[r2SCAN] S substituting for Si at the coincidence interface of tetragonal MoSi2(110) with Ti(0001), on the Si site 1.0 Å from the interface, 1 solute atom per 0.71 nm², 4:9 surface cell match, 0.1° rotation, Ti strained by 2.8% and 2.5% (remark: not checked against measurements; an idealized interface, with no sites tried inside the Ti; a lower structure may exist; a lower, rearranged form isn't counted): segregation energy from a substitutional site in bulk MoSi2 (negative if bound) = -1.35 eV
[r2SCAN] P_Si substitutional defect at the (114) symmetric [1-10]-tilt grain boundary in C11b MoSi2, most compressed Si substitutional site, solute coverage 1/0.81 nm⁻² (remark: not checked against measurements): segregation energy from a substitutional site in bulk MoSi2 (negative if bound) = -0.11 eV
[RPBE] Cl substituting for Mo at the coincidence interface of tetragonal MoSi2(110) with Ti-terminated TiN(111), 1 solute per 0.71 nm², 4:9 surface unit cell match, twist angle 0.1°, TiN strain 0.9% and 0.6% (remark: not checked against measurements; an idealized interface, with no sites tried inside the TiN): segregation energy from a substitutional site in bulk MoSi2 (negative if bound) (most stable site) = -3.06 eV
[PBEsol] S substituting for Si at the coincidence interface of tetragonal MoSi2(110) with Si-terminated 3C-SiC(111), 1 solute per 0.71 nm², 4:9 surface unit cell match, twist angle 0.1°, SiC strain -2% and -2.3% (remark: not checked against measurements; an idealized interface, with no sites tried inside the SiC): segregation energy from a substitutional site in bulk MoSi2 (negative if bound) (most stable site) = -1.84 eV
[r2SCAN] Mo substituting for Si at the coincidence interface of tetragonal MoSi2(110) with β-Si3N4(0001), single antisite per 0.53 nm², domain-matched 3:1 in surface cells, rotated 29.9°, residual strain of 3.1% and 2.8% in the Si3N4 (remark: not checked against measurements; an idealized interface, with no sites tried inside the Si3N4): segregation energy from a substitutional site in bulk MoSi2 (negative if bound) (most stable site) = -3.60 eV
[r2SCAN] Si substituting for Mo at the coincidence interface of tetragonal MoSi2(110) with N-terminated wurtzite AlN(000-1), substituting on the most open Mo site, one antisite atom per 0.71 nm², matched at 4:9 surface cells, rotated by 0.1°, AlN strained by -2.8% and -3.1% (remark: not checked against measurements; an idealized interface, with no sites tried inside the AlN): segregation energy from a substitutional site in bulk MoSi2 (negative if bound) = -3.24 eV
[r2SCAN] S substituting for Si at the metastable form of the coincidence interface of tetragonal MoSi2(110) with O-terminated α-quartz SiO2(0001), substituting for Si 0.8 Å from the interface plane, one solute atom per 1.59 nm², matched at 9:7 surface cells, rotated by 19°, SiO2 strained by 4.4% and 4% (remark: not checked against measurements; an idealized interface, with no sites tried inside the SiO2; the partner has distorted; the clean interface may be only metastable; the host has moments that may be an artifact; the solute relaxes over 1 Å off that site): segregation energy from a substitutional site in bulk MoSi2 (negative if bound) = -1.85 eV
[r2SCAN+rVV10] S substituting for Si at the coincidence interface of tetragonal MoSi2(110) with two sheets of graphene, substituting on the most compressed Si site, one solute atom per 0.71 nm², matched at 4:13 surface cells, rotated by 13.9°, graphene strained by 2.1% and 1.8% (remark: not checked against measurements; an idealized interface, with no sites tried inside the graphene): segregation energy from a substitutional site in bulk MoSi2 (negative if bound) = -0.58 eV
[r2SCAN] S substituting for Mo at the coincidence interface of tetragonal MoSi2(110) with bcc Ta(110), one solute per 1.06 nm² of interface, lattice-matched at 3:7 surface cells with a 24.7° twist, mismatch strain of 1.4% and -3.1% taken up by Ta (remark: not checked against measurements; an idealized interface, with no sites tried inside the Ta; the solute relaxes over 1 Å off that site): segregation energy from a substitutional site in bulk MoSi2 (negative if bound) (most stable site) = -3.04 eV
[r2SCAN] S substituting for Si at the coincidence interface of tetragonal MoSi2(110) with Ru(0001), one solute atom per 1.24 nm², matched at 7:19 surface cells, rotated by 4.2°, Ru strained by 1.6% and 1.3% (remark: not checked against measurements; an idealized interface, with no sites tried inside the Ru): segregation energy from a substitutional site in bulk MoSi2 (negative if bound) (most stable site) = -1.36 eV
[r2SCAN] S occupying Si sites at the coincidence-lattice interface of tetragonal MoSi2(110) against N-terminated TaN(0001) (WC structure), substituting on the most compressed Si site, one solute atom per 0.71 nm², matched at 4:9 surface cells, rotated by 0.1°, TaN strained by 2.8% and 2.5% (remark: not checked against measurements; an idealized interface, with no sites tried inside the TaN; the solute relaxes over 1 Å off that site): segregation energy from a substitutional site in bulk MoSi2 (negative if bound) = 0.11 eV